(0001)-oriented rhombohedral LaMg2Al9 surface (space group R-3m), top layer half a plane of Mg, then 3 Al
functional: DFT-r2SCAN
workfunction: 3.71 eV

α-trisilicon tetranitride, arsenic at an interstitial site, growth conditions giving the lowest defect formation energy
functional: r2SCAN with HSE06 band edges
remark: further charges may be stable
midgap formation energy: 5.74 eV

monoclinic gallium orthoniobate (GaNbO4) (space group C2/m), gallium vacancy defect
functional: r2SCAN with HSE06 band edges
number of unpaired electrons (q = +2): 1
number of unpaired electrons (q = +1): 2
number of unpaired electrons (q = 0): 1
number of unpaired electrons (q = -1): 0.00
number of unpaired electrons (q = -3): 0.00

rhombohedral Sr2O(CN2) (space group R-3m), oxygen vacancy defect
functional: r2SCAN with HSE06 band edges
remark: further charges may be stable
zero-phonon energy for electron capture at a centre of charge +2: 3.20 eV
Franck–Condon shift for electron capture at charge +2: 1.03 eV
⟨ħω⟩ (e⁻ capture, initial q = +2): 39 meV
HR factor S, lower limit (e⁻ capture, charge state +2): 26.2
classical electron capture barrier for charge state +2: 1.14 eV
photoluminescence peak energy for radiative recombination of a conduction-band electron with the defect in charge state +2: 2.17 eV